We ran HSE06@PBE on a thin (110)-oriented layer of InSb (indium monoantimonide) (approximately 9 Å thick) and found that its calculated bandgap is 1.22 eV.

We ran DFT (PBE) on the CoCu₂ (0001) surface (space group No. 164) (19.0 Å thick) and found that its density of states within about 0.2 eV of the Fermi energy is 0.831 states/eV per atom, its spin polarization around the Fermi energy is -58.79 % and its highest spin magnetic moment among all atomic sites is 1.615 Bohr magnetons.

We ran DFT (PBE) on B₂NP (space group No. 160) and found that its calculated maximum bandgap in the neighbourhood of the Fermi energy is 0.313 eV and its calculated occupied-unoccupied gap is 0.313 eV.

We ran GFN1-xTB (tight binding) on neutral antisite Si on the Ge sublattice (SiGe) (site 1 of 2) in CGeSi₂ (space group No. 160) (periodic cell with 32 atoms) and found that its density of states within about 0.4 eV of the Fermi energy is 0.100 states/eV per atom.

When Ba₂NbO₆Zr (space group No. 123) is calculated with DFT (PBEsol), the density of states within about 0.4 eV of the Fermi energy is 0.201 states/eV per atom.

When a sheet of ZrTi2Se6 is calculated with DFT (PBEsol) (remark: doubtful: the cell and its end members may not have kept one structure), the mixing energy relative to isostructural TiSe₂ and ZrSe₂ sheets is 11.97 meV atom⁻¹.

We ran PBE+D3 on a nanosheet of ordered GaSe₀.₇₅S₀.₂₅ (remark: doubtful) and found that its IP is 5.90 eV.

We ran revPBE on a thin (100)-oriented layer of ordered Ba₀.₈Sr₀.₂ (~11 Å slab cut parallel to the {210} planes of the cubic parent structure) and found that its density of states within about 0.2 eV of the Fermi energy is 0.860 states/eV per atom.

We ran DFT (PBE) on a neutral Li monovacancy (VLi) (12-fold site) in Li₁₅Si₄ (space group No. 220) (periodic cell with 38 atoms) (remark: doubtful) and found that its density of states within about 0.4 eV of the Fermi energy is 0.313 states/eV per atom.

When the (001) surface of CsI₃ (caesium triiodide) (space group No. 62) (5.2 Å thick) is calculated with MS2 (remark: doubtful: it includes the strain energy of another functional's geometry), the surface energy γ is 0.07 J m-2.

When a neutral Te monovacancy (VTe) in a sheet of Hf₃S₂Se₂Te₂ (periodic cell with 27 atoms) is calculated with RPBE, the density of states within about 0.4 eV of the Fermi energy is 0.307 states/eV per atom.

When the (110) surface of stishovite (silicon(IV) oxide) (space group No. 136) (15.0 Å thick) is calculated with rigid-ion Morse (force field), the surface energy γ is 1.89 J m-2. Measurements on SiO2 (amorphous) find a mean surface energy of 0.259 J/m² (296 K, heat of solution).

When the ordered Ga₀.₂Al₀.₈P (112̄0) surface (space group No. 160) (5.8 Å thick) is calculated with DFT (PBE), the surface energy γ is 0.92 J m-2.

When a neutral Rb vacancy in CsRb3H4 (space group Pm-3m) (32-atom cell, from the pure elements) is calculated with DFT (PBEsol), the defect formation energy is 2.64 eV.

When InGaS3 (space group R32) is calculated with DFT (PBEsol) (remark: without LO-TO splitting), the top zone-centre optical mode is 348 cm^-1.

When Zn at the Cu position (ZnCu) in Au₂Cu (space group No. 164) (1 of 9 replaced) is calculated with SevenNet-l3i5 (machine-learned potential), the substitution energy is -0.59 eV.

We ran HSE06@PBE on a nanosheet of Ga₄SSeTe₂ (space group No. 6) (N = 2 layers) (remark: doubtful) and found that its IP is 5.64 eV.

We ran hybrid DFT (HSE06) on the AlCdInO₄ (112̄0) surface (space group No. 160) (5.0 Å thick) and found that its calculated bandgap is 2.21 eV.

When the Hf₂CH (101̄0) surface (space group No. 166) (4.7 Å thick) is calculated with DFT (LDA) (remark: doubtful: it includes the strain energy of another functional's geometry), the surface energy γ is 2.74 J m-2.

When neutral antisite Si on the Mg sublattice (SiMg) (site 1 of 2) in Mg₂N₄SiSn (space group No. 82) (periodic cell with 32 atoms) is calculated with DFT (PBEsol), the mean radial shift ⟨Δr⟩ of the defect's first neighbours (negative if inward) is -0.196 Å and the maximum displacement of a host atom from its unrelaxed position is 0.198 Å.

We ran DFT (PBE) on the ordered Ga₀.₅Al₀.₅N (010) surface (space group No. 8) (7.9 Å thick) and found that its electron affinity is 3.61 eV.

We ran DFT (PBEsol) on a thin (100)-oriented layer of ordered W₀.₅Mo₀.₅Si₂ (~8 Å slab cut parallel to the {001} planes of the tetragonal parent structure) and found that its cell parameter a is 3.201 Å, its lattice constant b is 6.401 Å, its average distance from each atom to its closest neighbor is 2.538 Å and its separation of the outermost nuclei along the surface normal is 6.323 Å.

We ran MACE-MPA-0 (machine-learned potential) on a neutral O monovacancy (VO) (next to 3 Nb) in B-diniobium pentoxide (space group No. 15) (28-atom cell, O-rich growth conditions) and found that its defect formation energy is 4.56 eV.

When BiLu₂P (space group No. 166) is calculated with MACE-MPA-0 (machine-learned potential), the c44 is 63.07 GPa, the ν_VRH is 0.272, the polycrystalline P-wave velocity is 3.512 km s⁻¹, the speed of sound (shear waves, polycrystal) is 1.967 km s⁻¹ and the Θ_D (elastic) is 223.1 K.